Computed values

rhombohedral ordered K0.5Na0.5SrCl3 in R3, +2.25% uniaxial strain along [11-20]
functional: PBEsol
energy relative to the unstrained structure: 0.868 meV per atom
uniaxial stress (tension positive): 0.458 GPa

V2Mn3CoSi2 in R3m
functional: HSE06
cell volume per atom: 11 A^3/atom

monoclinic ordered CuGa0.5Al0.5OSe in C2
functional: mBEEF
DOS near EF (about ±0.2 eV): 0.025 states/eV per atom

hexagonal PdTiNi2Ge2 (palladium titanium nickel germanide) in P-6m2
functional: PET-OMat-S (machine-learned potential)
remark: without LO-TO splitting
highest phonon wavenumber at q = 0 (without LO–TO splitting): 278 1/cm

HfSnS2Te2 in P-3m1, -2% biaxial strain in the (0001) plane
functional: rev-vdW-DF2
cell volume per atom: 25 A^3/atom

orthorhombic intermetallic V2Pt3 in Immm, +1.5% biaxial strain in the (100) plane
functional: MACE-MPA-0 (machine-learned potential)
energy relative to the unstrained structure: 9.095 meV per atom
average in-plane normal stress (+ tensile, − compressive): 6.559 GPa

orthorhombic RbCuZnS2 (rubidium copper zinc sulfide) in Cmme
functional: HSE06
cell volume per atom: 24 A^3/atom

Zr3Ru3Ge2Si in P-62m
functional: r²SCAN
theoretical E_gap: 0.0 eV

TiTa2W5 in Pm
functional: MACE-MPA-0 (machine-learned potential)
cell volume per atom: 17 A^3/atom

trigonal Zn6S5Se in P31m
functional: PBEsol
me*: 0.16 mₑ

MnCoIn in I4mm
functional: PET-OMat-S (machine-learned potential)
C44: 77.52 GPa
Poisson's ratio (Voigt–Reuss–Hill average): 0.298
polycrystalline longitudinal sound velocity: 4.595 km/s
polycrystalline transverse sound velocity: 2.466 km/s
elastic Debye temperature θD: 332.1 K

hexagonal Ga2CuAgO4 (gallium copper silver oxide) in P-6m2
functional: HSE06
theoretical E_gap: 1.7 eV

AlInBi4Se8 in P2/m, +2% uniaxial strain along [100]
functional: r²SCAN
d_max from In to its first coordination shell: 2.829 angstrom
mean ε_trans: -0.765 %

Mg2SbAs3 in Cmc21
functional: PET-OMat-S+D3(BJ) (machine-learned potential)
lowest zone-center optical phonon frequency (negative if imaginary): 34.01 1/cm

orthorhombic intermetallic Mo2IrCo5 in Amm2, +0.75% shear strain between [010] and [100]
functional: r²SCAN
DOS near EF (about ±0.2 eV): 0.577 states/eV per atom
spin polarization near the Fermi level: 17.11 %
maximum atom-resolved spin moment: 1.145 Bohr magnetons
energy relative to the unstrained structure: 0.233 meV per atom
shear stress: 0.821 GPa

monoclinic intermetallic AuNi3Sn3 in Cm
functional: PBEsol+DMFT
largest screened d-shell local moment in the paramagnetic phase: 0.051 Bohr magnetons
instantaneous d-shell moment (maximum over sites): 0.966 Bohr magnetons
quasi-particle mass in units of the bare band mass: 1.212

Rh5RuAl6 in Cmmm
functional: r²SCAN
cell volume per atom: 13 A^3/atom

tetragonal intermetallic Sc2Ni11AuIn2 in I4/mmm
functional: r²SCAN
remark: doubtful: it includes the strain energy of another functional's geometry
formation enthalpy: -0.2 eV per atom

hexagonal HfS2 (hafnium sulfide) in P6_3/mmc, on the lattice of TiS2
functional: HSE06+D3(BJ)
theoretical Eg^dir: 1.527 eV

HfVSe2Te2 in P-3m1
functional: rev-vdW-DF2
mass density: 7.314 g/cc
avg. NN distance rNN: 2.702 angstrom
lattice parameter a: 3.674 angstrom
cell length c: 12.48 angstrom
mean V-site bond distance (CN = 6): 2.553 angstrom

Co2PtNi in Amm2, -4.5% biaxial strain in the (100) plane
functional: LDA
maximum atom-resolved spin moment: 1.640 Bohr magnetons

tetragonal MgMnFe2N (magnesium manganese iron nitride) in P4/mmm
functional: MACE-MPA-0 (machine-learned potential)
shear modulus (VRH average): 73.83 GPa
polycrystalline Young's modulus (Hill): 186.7 GPa
C11: 255.4 GPa
C12: 106.5 GPa
C13: 61.64 GPa
C33: 228.9 GPa

trigonal PbSiP2 in P3m1
functional: PBEsol
theoretical E_gap: 0.2 eV

tetragonal intermetallic LaCoGa5 in P4/mmm
functional: r²SCAN
formation enthalpy: -0.4 eV per atom

LaNiO4 in P-1
functional: optB88-vdW
DOS near EF (about ±0.2 eV): 0.569 states/eV per atom
spin polarization near the Fermi level: -69.87 %
maximum atom-resolved spin moment: 0.475 Bohr magnetons

Ta3N5 in Cmcm, +3% uniaxial strain along [001], other dimensions held
functional: PBEsol
theoretical E_gap: 1.0 eV

cubic perovskite PbZrO3
functional: HSE06
optical absorption threshold at 10 per micron: 4.114 eV
reflectance at 589 nm: 18.09 %
RI at 589 nm: 2.480
optical extinction coefficient at a wavelength of 589 nm: 0.000
RI at 193 nm: 2.740
optical extinction coefficient at a wavelength of 193 nm: 1.627
lab value: PbZrO3 (Pbam): refractive index = 2.16 (at 589 nm, least principal value)

Na2H4InO4Cl in P4/nmm
functional: MACE-MPA-0+D3(BJ) (machine-learned potential)
remark: without LO-TO splitting
highest phonon wavenumber at q = 0 (without LO–TO splitting): 3530 1/cm

rhombohedral intermetallic Au4AgCuAl2 in R-3m
functional: r²SCAN
theoretical E_gap: 0.0 eV

rhombohedral ordered RhSbSe0.25S0.75 in R3, +3% biaxial strain in the (0001) plane, other dimensions held
functional: GLLB-SC
theoretical E_gap: 1.0 eV

triclinic Li2HPS4 in P1, -3% uniaxial strain along [100], other dimensions held
functional: HSE06
remark: doubtful: two programs disagree under PBEsol
shortest H–neighbor distance in the first coordination shell: 1.349 angstrom
d_max from H to its first coordination shell: 1.349 angstrom

rhombohedral TiVN2 (titanium vanadium nitride) in R-3m
functional: MS-PBEl
DOS near EF (about ±0.2 eV): 0.517 states/eV per atom
average band velocity magnitude at EF: 4.823 10⁵ m/s